formula  symmetry  system  functional  remark  result
Ba2BeN2  No. 139  +1.5% uniaxial strain parallel to [100]  PBEsol+D3(BJ)  doubtful  ⟨ε∞⟩ 6.838; direction-averaged n(0) 2.615
IrNiCu2Al4  No. 47  -  HSE06  doubtful: it includes the strain energy of another functional's geometry  formation energy -0.6 eV per atom
NbTa2W3  P4/mmm  -  PET-MAD-S 1.6 (machine-learned potential)  -  formation energy -0.1 eV per atom
Nb4CN3  Fmm2  -  r²SCAN  -  crystal density 8.031 g cm⁻³; avg. NN distance rNN 2.225 Å; unit-cell parameter a 5.728 Å; unit cell dimension b 5.959 Å; unit-cell parameter c 10.31 Å; N–neighbour distance averaged over the 6 closest atoms 2.239 Å
LiYSTe  No. 156  -  GGA-PBEsol  -  ⟨ε∞⟩ 6.457; direction-averaged n(0) 2.541; birefringence (ne − no) -0.482
AgInZrSe3  No. 11  -  mBJ  -  computed energy gap 0.6 eV
Ca2YS3  No. 164  +1.5% uniaxial strain parallel to [0001]  HSE06  -  volume 22 Å³ per atom
Hf4C2SiSn  P-6m2  -  PET-OMAD-S (machine-learned potential)  -  Voigt–Reuss–Hill shear modulus 87.67 GPa; VRH-averaged elastic modulus E 219.1 GPa; elastic stiffness coefficient c11 245.5 GPa; elastic stiffness coefficient c12 84.17 GPa; elastic stiffness coefficient c13 99.39 GPa; elastic stiffness coefficient c33 255.9 GPa
PtNiAgAl3  P4mm  -  HSE06  -  formation energy -0.6 eV per atom
Ta2FeMo2Ni  No. 12  -  GGA-PBEsol  -  bulk modulus K 253 GPa
magnesium orthostannate  No. 55  -  mBJ  -  computed smallest direct gap 4.829 eV
Rb2AsF5  No. 107  -  HSE06  -  volume 20 Å³ per atom
TiAl7  P2/m  -  GGA-PBEsol  -  resistivity ρ at 300 K 14 μΩ-cm
Ba3La  No. 187  with the lattice vectors of Ba3Sr  LDA  -  average DOS within approximately ±0.2 eV of the Fermi level 1.542 states/eV per atom
V6GeSn5  No. 156  -  MS-B86bl  doubtful: the run may have ended in a false, metastable or unconverged electronic or spin state  magnetic moment per atom 0.3 μB/atom
Pb2MgS2Se  No. 164  -  LDA (VWN)  doubtful: the gap is so narrow that the bands may be inverted  average electron effective mass 0.25 mₑ